Calculated properties

amorphous ZrO2/Zr3Cu interface
functional: r²SCAN
remark: a learned potential made the glass; this method failed a lab check: effective work function on HfO₂
effective work function: 3.74 eV

cubic TaIr3 (100) on top of cubic Laves phase NdMg2 (100)
functional: r²SCAN+rVV10
work of separation: 3.95 J/m²
shortest distance across: 2.66 Å
contact potential: 1.91 eV